First-principles data

With ωB97M-V//ωB97X-D3(BJ), we obtain for the gas-phase dissociative ionization e⁻ + AlMe2(OPh) → AlMe2 + OPh⁺ + 2 e⁻ (remark: not checked against measurements) a 0 K thermochemical threshold energy of 13.00 eV.
Calculations on S* on clean Ir(111) (coverage 0.98 per nm²) with RPBE yield a d_min(S_ads-Ir_surf) of 2.31 Å.
With scalar-relativistic PBE0, we obtain for the isolated neutral Ge–Br diatomic system (lowest electronic state found, relative to the separate atoms) (remark: not checked against measurements) an interatomic potential energy U(r) at r = 2 Å of -2.658 eV.
With HSE06 on r2SCAN geometries, we obtain for an In atom (bonded to 6 O at 2.13 to 2.61 Å) in a-InGaZnO (In:Ga:Zn = 3:1:1) (defect-free, quenched sample 4) (remark: such values missed their lab check, which had only other elements; a learned potential made the glass) a ¹¹⁵In nuclear quadrupole coupling constant (C_Q) of 242 MHz.